SiY2 (001) surface (Pnma)
functional: DFT (r2SCAN)
vacuum work function: 3.24 eV